- clean Ru(0001) surface, reaction Hf(OtBu)4 → C16H35HfO4* + H* (by C-H scission; Hf(OtBu)4 = tetrakis(tert-butoxo)hafnium) at a full inhibitor layer of ethanol (bound by EtOH → C2H5O* + ½ H2; 5.7 per nm²), 1.57 nm² supercell: r2SCAN+rVV10 (remark: the inhibitors move aside, over an unknown barrier) Bader atomic charge of the Ru atom taking part in the reaction, at the transition state 0.12 e, Bader atomic charge of the C atom taking part in the reaction, at the transition state -0.19 e, Bader atomic charge of the H atom taking part in the reaction, at the transition state -0.04 e